First-principles data

compound	system	method	remark	average ion-clamped dielectric constant ε<sub>∞</sub>
polar o-Hf<sub>0.5</sub>Zr<sub>0.5</sub>O<sub>2</sub> co-doped on the cation sublattice with Al (12.5%) and Ta (12.5%)	unstressed, disorder represented by a single Hf<sub>12</sub>Zr<sub>12</sub>Al<sub>4</sub>Ta<sub>4</sub>O<sub>64</sub> quasirandom cell	r2SCAN+rVV10	not checked against measurements	4.78
Lu-doped monoclinic ZrO<sub>2</sub> (P21/c) with Lu on 18.8% of cation sites and charge-compensating vacancies on 4.69% of O sites	unstressed, disorder represented by a single Zr<sub>26</sub>Lu<sub>6</sub>O<sub>61</sub> quasirandom cell	PBEsol	not checked against measurements; the monoclinic phase is strongly distorted	5.04
tetragonal (P42/nmc) Hf0.5Zr0.5O2 with Zn on 3.12% of the cation sites and compensating vacancies on 1.56% of the O sites	stress-free, one quasi-random Zr16Hf15ZnO63 cell	r2SCAN	not checked against measurements	4.86
monoclinic (P21/c) Hf0.5Zr0.5O2 with La on 12.5% of the cation sites and compensating vacancies on 3.12% of the O sites	stress-free, one quasi-random Hf14Zr14La4O62 cell	r2SCAN+rVV10	not checked against measurements	4.65
tetragonal (P42/nmc) Hf0.5Zr0.5O2 with Sr on 9.38% of the cation sites and compensating vacancies on 4.69% of the O sites	stress-free, one quasi-random Zr15Hf14Sr3O61 cell	r2SCAN+rVV10	not checked against measurements; the tetragonal cell is distorted, and is tetragonal only on average; the cell is held, and may deform if free; nearer to cubic than to tetragonal	4.77
polar orthorhombic (Pca21) Hf0.5Zr0.5O2 with N on 9.38% of the anion sites and compensating vacancies on 4.69% of the O sites	stress-free, one quasi-random Hf16Zr16O55N6 cell	PBEsol	not checked against measurements; a more distorted form of the stress-free polar phase is lower	5.63
ZrO<sub>2</sub>:Ge (Pca2₁, Ge on 3.12% of cation sites)	unstressed, disorder represented by a single Zr<sub>31</sub>GeO<sub>64</sub> quasirandom cell	LDA	not checked against measurements	5.48
tetragonal P42/nmc phase of ZrO<sub>2</sub> with Y (6.25% of cation sites) and Ti (3.12% of cation sites), charge-balanced by vacancies on 1.56% of the O sublattice	unstressed, disorder represented by a single Zr<sub>29</sub>Y<sub>2</sub>TiO<sub>63</sub> quasirandom cell	r2SCAN+rVV10	not checked against measurements	5.06
tetragonal P42/nmc HfO<sub>2</sub> with Sr substituting 3.12% of the cation sites and charge-compensating vacancies on 1.56% of the O sites	polar-phase (111) in-plane lattice, ε<sub>∥</sub> = +2%, this phase in its lowest-energy epitaxial orientation, single quasirandom Hf<sub>31</sub>SrO<sub>63</sub> supercell	r2SCAN	not checked against measurements; the tetragonal cell is distorted, and is tetragonal only on average	4.62
tetragonal P42/nmc HfO<sub>2</sub> with Ba substituting 9.38% of the cation sites and charge-compensating vacancies on 4.69% of the O sites	unstressed, disorder represented by a single Hf<sub>29</sub>Ba<sub>3</sub>O<sub>61</sub> quasirandom cell	PBEsol	not checked against measurements; the tetragonal cell is distorted, and is tetragonal only on average	5.02
polar orthorhombic (Pca21) Hf0.5Zr0.5O2 with Al on 18.8% of the cation sites and compensating vacancies on 4.69% of the O sites	stress-free, one quasi-random Hf13Zr13Al6O61 cell	r2SCAN	not checked against measurements	4.52
Co-doped monoclinic Hf<sub>0.5</sub>Zr<sub>0.5</sub>O<sub>2</sub> (P21/c) with Co on 9.38% of cation sites and charge-compensating vacancies on 4.69% of O sites	unstressed, disorder represented by a single Zr<sub>15</sub>Hf<sub>14</sub>Co<sub>3</sub>O<sub>61</sub> quasirandom cell	r2SCAN	not checked against measurements	4.66
cobalt-doped Hf<sub>0.5</sub>Zr<sub>0.5</sub>O<sub>2</sub> in the polar Pca2_1 phase, Co on 3.12% of cation sites with compensating V_O on 1.56% of O sites	unstressed, disorder represented by a single Zr<sub>16</sub>Hf<sub>15</sub>CoO<sub>63</sub> quasirandom cell	r2SCAN+rVV10	not checked against measurements	4.89
monoclinic (P21/c) Hf0.5Zr0.5O2 with Mg on 9.38% of the cation sites and compensating vacancies on 4.69% of the O sites	stress-free, one quasi-random Zr15Hf14Mg3O61 cell	PBEsol	not checked against measurements	4.89
tetragonal P42/nmc HfO<sub>2</sub> with Mn substituting 9.38% of the cation sites and charge-compensating vacancies on 4.69% of the O sites	unstressed, disorder represented by a single Hf<sub>29</sub>Mn<sub>3</sub>O<sub>61</sub> quasirandom cell	HSE06	not checked against measurements; the tetragonal cell is distorted, and is tetragonal only on average	4.36
O-deficient t-Hf<sub>0.5</sub>Zr<sub>0.5</sub>O<sub>2</sub> (P42/nmc) with 1.56% of O sites vacant and uncompensated	polar-phase (111) in-plane lattice, ε<sub>∥</sub> = +2%, this phase in its lowest-energy epitaxial orientation, single quasirandom Hf<sub>16</sub>Zr<sub>16</sub>O<sub>63</sub> supercell	PBEsol	not checked against measurements; the tetragonal cell is distorted, and is tetragonal only on average	5.50